Computed values

CaY<sub>2</sub>Se<sub>4</sub> (space group Imma), (1 1 0) surface, 11.6 Å slab / HSEsol+SOC / calculated lowest direct bandgap 2.330 eV
tetragonal caesium pertechnetate, (1 0 0) surface, 9.0 Å slab / SOGGA / electron affinity χ 3.8 eV
Sc<sub>2</sub>Zr<sub>2</sub>Fe<sub>2</sub>Si<sub>3</sub>Ge (space group Cm) / DFT (PBEsol) / cell volume per atom 16 A^3/atom
Ta<sub>2</sub>Al (space group I4/mcm), (1 0 1) surface, 17.8 Å slab / r2SCAN meta-GGA / specific surface energy 2.6 J/m²